First-principles data

Ti2SnSe6 (P-31m) (at 0.5 GPa) was studied in TPSS, where its DOS near EF (about ±0.2 eV) equals 0.317 states/eV per atom.
Within PET-OMat-S (machine-learned potential), CoNi₄Cu₃ (Cmmm, #65) is found to have a V/N of 11.1 Å3/atom.
Within MN15-L, Ag₂CdSiS₄ (I4̄2m, #121) is found to have an average electron effective mass of 0.24 m₀.
Within HSE06, Pt4CuAl5 (P4/mmm) is found to have a DOS near EF (about ±0.2 eV) of 0.190 states/eV per atom.
Cu3Mo13 (Amm2) (on the lattice of Ti3Mo13) was studied in PBEsol, where its calculated band gap Eg equals 0.00 eV.
Ba₂AsBr (R3̄m, #166) was studied in PBEsol, where its formation enthalpy equals -1.68 eV atom⁻¹.
GaAl₄As₂Sb₃ (I4̄m2, #119) (-1% (001) biaxial strain) was studied in r2SCAN+D4, where its V/N equals 26.2 Å3/atom.
Within HSE06, CsRbPtH₄ (I4̄m2, #119) (remark: doubtful) is found to have a reciprocal of the direction-averaged inverse hole effective mass of 7.157 m₀.